Q: What does HSE06 + spin-orbit coupling give for mobile electrons in Ca$_2$LaTaN$_4$ in Pmn2$_1$, No. 31?
A: The thermopower at 600 K for a doping level of 1e+18 cm⁻³ is -602 uV/K, the thermopower at 600 K for a doping level of 1e+19 cm⁻³ is -405 uV/K, the thermopower at 600 K for a doping level of 1e+20 cm⁻³ is -214 uV/K and the thermopower at 600 K for a doping level of 1e+21 cm⁻³ is -82 uV/K.

Q: What does HSE06 + spin-orbit coupling give for mobile electrons in Zr$_3$Ni$_2$Pd$_2$Sb$_4$ in Pm, No. 6?
A: The thermopower at 600 K for a doping level of 1e+18 cm⁻³ is -21 uV/K, the thermopower at 600 K for a doping level of 1e+19 cm⁻³ is -21 uV/K, the thermopower at 600 K for a doping level of 1e+20 cm⁻³ is -23 uV/K and the thermopower at 600 K for a doping level of 1e+21 cm⁻³ is -32 uV/K.

Task: estimate the HSE06 + spin-orbit coupling result for mobile electrons in KLiYF$_5$ in P2$_1$/c, No. 14.
Answer: thermopower at 600 K for a doping level of 1e+18 cm⁻³ -525 uV/K, thermopower at 600 K for a doping level of 1e+19 cm⁻³ -328 uV/K and thermopower at 600 K for a doping level of 1e+20 cm⁻³ -149 uV/K

Q: What does r2SCAN + spin-orbit coupling give for valence-band holes in NaLi$_2$BP$_2$O$_8$ in P$\bar{1}$, No. 2?
A: The thermopower at 600 K for a doping level of 1e+18 cm⁻³ is 768 uV/K, the thermopower at 600 K for a doping level of 1e+19 cm⁻³ is 570 uV/K, the thermopower at 600 K for a doping level of 1e+20 cm⁻³ is 372 uV/K and the thermopower at 600 K for a doping level of 1e+21 cm⁻³ is 182 uV/K.